Ni incorporated on the Ti sublattice in anatase titania (charge +2, spin 1, about C2 symmetry, nucleus: O with 3 Ti at 1.92 to 1.99 Å, 2.75 Å from the atom with the most spin, mean of 2 alike) was studied in r2SCAN on HSE06 geometries (remark: a lower, rearranged state exists; in a test radical the isotropic part was over 25% off the all-electron value), where its ¹⁷O isotropic hyperfine coupling constant equals -4.43 MHz and its anisotropic ¹⁷O hyperfine coupling constant b (A∥ = a + 2b) equals -3.63 MHz.
Within DD-PBE0 on HSE06 geometries, a F–vacancy defect pair (F$_{O}$–V$_{O}$) in hafnon (hafnium orthosilicate) (charge -2, spin 1/2, about Cs symmetry, nucleus: O with 1 Si at 1.64 Å and 2 Hf at 2.05 to 2.32 Å, 2.32 Å from the atom with the most spin, mean of 2 alike) is found to have a ¹⁷O isotropic hyperfine coupling constant of -2.63 MHz, an anisotropic ¹⁷O hyperfine coupling constant b (A∥ = a + 2b) of -2.75 MHz, a ¹⁷O quadrupolar coupling constant C$_Q$ of -3.44 MHz and an atomic spin population (Voronoi partitioning) of 0.024 electrons.
Within HSE, a Si–H defect pair (Si$_{Hf}$–H$_{i}$) in o-hafnium dioxide [Pca2$_1$, orthorhombic] (charge 0, spin 1/2, about C1 symmetry, nucleus: O with 1 Si at 1.64 Å and 2 Hf at 2.19 to 2.21 Å, 1.64 Å from the atom with the most spin) (remark: this charge is never the stable one; the electron may be partly the host's own) is found to have a ¹⁷O isotropic hyperfine coupling constant of -58.3 MHz, an anisotropic ¹⁷O hyperfine coupling constant b (A∥ = a + 2b) of -12.6 MHz, an atomic spin population (Voronoi partitioning) of 0.073 electrons, a PAW-sphere s spin population of the atom of 0.007 electrons and a l = 1 component of the spin population in the atom's PAW sphere of 0.057 electrons.
A Mg–vacancy defect pair (Mg$_{Hf}$–V$_{O}$) in hafnium zirconate (HfZrO$_4$) [Pc, monoclinic] (polar orthorhombic phase, Hf and Zr in alternate (001) planes, charge -1, spin 1/2, on the O site with 2 Hf and 1 Zr at a mean 2.11 Å, about C1 symmetry, nucleus: O with 2 Hf at 2.09 to 2.33 Å and 2 Zr at 2.16 to 2.23 Å, 2.23 Å from the atom with the most spin) was studied in r2SCAN on HSE06 geometries (remark: in a test radical the isotropic part was over 25% off the all-electron value), where its ¹⁷O isotropic hyperfine coupling constant equals -16.4 MHz and its anisotropic ¹⁷O hyperfine coupling constant b (A∥ = a + 2b) equals -4.57 MHz.
Within HSE, a Ta–H defect pair (Ta$_{Zr}$–H$_{i}$) in monoclinic zirconium oxide [P2$_1$/c, monoclinic] (charge +1, spin 1/2, about C1 symmetry, nucleus: O with 1 H at 1.92 Å, 1 Ta at 2.06 Å and 2 Zr at 2.10 to 2.17 Å, 2.06 Å from the atom with the most spin) (remark: this charge is never the stable one) is found to have a ¹⁷O isotropic hyperfine coupling constant of 3.95 MHz, an anisotropic ¹⁷O hyperfine coupling constant b (A∥ = a + 2b) of -3.24 MHz, a ¹⁷O quadrupolar coupling constant C$_Q$ of -1.73 MHz, an EFG asymmetry parameter η of 0.34, an atomic spin population (Voronoi partitioning) of 0.036 electrons and a PAW-sphere s spin population of the atom of -0.001 electrons.
Ca on Ga's site in β-Ga2O3 [C2/m] (charge +1, spin 1, on the Ga site with 6 O at a mean 2.00 Å, about C1 symmetry, nucleus: O with 3 Ga at 1.84 to 1.98 Å, 2.73 Å from the atom with the most spin) was studied in PBEsol on HSE06 geometries, where its ¹⁷O isotropic hyperfine coupling constant equals -7.38 MHz, its anisotropic ¹⁷O hyperfine coupling constant b (A∥ = a + 2b) equals -11.4 MHz, its ¹⁷O quadrupolar coupling constant C$_Q$ equals 2.70 MHz and its atomic spin population (Voronoi partitioning) equals 0.146 electrons.
A C–Li defect pair (C$_{Si}$–Li$_{i}$) in low quartz (silicon dioxide) (charge 0, spin 1/2, about C1 symmetry, nucleus: O with 1 C at 1.32 Å and 1 Si at 1.61 Å, 1.32 Å from the atom with the most spin) was studied in DD-PBE0 on HSE06 geometries, where its ¹⁷O isotropic hyperfine coupling constant equals -53.9 MHz, its anisotropic ¹⁷O hyperfine coupling constant b (A∥ = a + 2b) equals -16.3 MHz, its ¹⁷O quadrupolar coupling constant C$_Q$ equals -10.6 MHz and its atomic spin population (Voronoi partitioning) equals 0.090 electrons.
Within r2SCAN on HSE06 geometries, a F–Mg defect pair (F$_{O}$–Mg$_{Al}$) in alpha-aluminium oxide (charge -1, spin 1/2, about C1 symmetry, nucleus: O with 4 Al at 1.86 to 1.99 Å, 1.9 Å from the atom with the most spin) (remark: this charge is never the stable one; in a test radical the isotropic part was over 25% off the all-electron value) is found to have a ¹⁷O isotropic hyperfine coupling constant of -64.3 MHz and an anisotropic ¹⁷O hyperfine coupling constant b (A∥ = a + 2b) of -3.08 MHz.
A Li–N defect pair (Li$_{Mg}$–N$_{O}$) in magnesia (MgO) (charge +1, spin 1/2, about C1 symmetry, nucleus: O with 1 N at 1.44 Å, 1 Li at 1.92 Å and 3 Mg at 1.99 to 2.28 Å, 1.44 Å from the atom with the most spin) was studied in r2SCAN on HSE06 geometries (remark: this charge is never the stable one; in a test radical the isotropic part was over 25% off the all-electron value), where its ¹⁷O isotropic hyperfine coupling constant equals -24.7 MHz and its anisotropic ¹⁷O hyperfine coupling constant b (A∥ = a + 2b) equals -25.6 MHz.